crystal  space group  case  method  result
monoclinic Hg<sub>3</sub>MgSe<sub>4</sub>  Pc  +2% axial strain in the [001] direction  DFT-r2SCAN  longest Hg–X distance (X = first-shell neighbor) 2.698 Å; average transverse strain -0.725 %
montroydite (HgO)  -  (010) biaxial strain, ε = -2.4%  HSE06+D3  longest Hg–X distance (X = first-shell neighbor) 2.029 Å; strain perpendicular to the (010) plane 2.525 %
monoclinic Hg<sub>7</sub>CdTe<sub>8</sub>  C2/m  at 0.5 gigapascals  DFT-PBEsol  longest Hg–X distance (X = first-shell neighbor) 3.032 Å; ΔV/V<sub>0</sub> -0.841 %
orthorhombic Hg<sub>3</sub>Cd<sub>2</sub>S<sub>2</sub>Te<sub>3</sub>  Imm2  -  DFT-r2SCAN  longest Hg–X distance (X = first-shell neighbor) 3.157 Å
MgHgS2  Cm  -2% biaxial strain in the (001) plane  DFT-HSE06  longest Hg–X distance (X = first-shell neighbor) 2.558 Å; strain perpendicular to the (001) plane 2.490 %
monoclinic Hg<sub>2</sub>Sn<sub>4</sub>S<sub>3</sub>Te<sub>3</sub>  Pm  at 4 gigapascals  DFT-HSE06  longest Hg–X distance (X = first-shell neighbor) 2.465 Å; ΔV/V<sub>0</sub> -8.015 %